With PBEsol, we obtain for AlN (wurtzite), Ga content 8.33% and Gd content 8.33% of cation sites (0 GPa, Al40Ga4Gd4N48 quasirandom supercell, single configuration, one polar domain) (remark: not checked against measurements) an elastic constant C11 of 326 GPa, an elastic constant C12 of 133 GPa, an elastic constant C13 of 111 GPa, an elastic constant C33 of 313 GPa and an elastic constant C44 of 91 GPa.
Calculations on wurtzite-type AlN containing O at 6.25% of anion sites and charge-balancing cation vacancies at 2.08% of cation sites ((0001) film at -2% biaxial strain, Al47N45O3 cell, single domain) with r²SCAN+rVV10 (remark: not checked against measurements) yield an elastic constant C11 of 427 GPa, an elastic constant C12 of 165 GPa, an elastic constant C13 of 108 GPa, an elastic constant C33 of 423 GPa and an elastic constant C44 of 109 GPa.
Calculations on Pca21-phase Hf0.5Zr0.5O2 doped with 12.5% Al and 6.25% Ce (cation-site basis) and containing 3.12% compensating O vacancies (O-site basis) (no applied stress, random alloy modelled by one Hf13Zr13Al4Ce2O62 SQS, single-domain, axis convention: 1 the longest axis, 3 parallel to P on the fluorite-referenced branch) with LDA (remark: not checked against measurements) yield an elastic constant C11 of 338 GPa, an elastic constant C22 of 351 GPa, an elastic constant C33 of 361 GPa, an elastic constant C23 of 120 GPa, an elastic constant C13 of 118 GPa and an elastic constant C12 of 143 GPa.
With r²SCAN+rVV10, we obtain for polar o-HfO2 co-doped on the cation sublattice with Y (3.12%) and Nb (3.12%) (no applied stress, random alloy modelled by one Hf30YNbO64 SQS, single-domain, axis convention: 1 the longest axis, 3 parallel to P on the fluorite-referenced branch) (remark: not checked against measurements) an elastic constant C11 of 399 GPa, an elastic constant C22 of 412 GPa, an elastic constant C33 of 399 GPa, an elastic constant C23 of 133 GPa, an elastic constant C13 of 116 GPa and an elastic constant C12 of 154 GPa.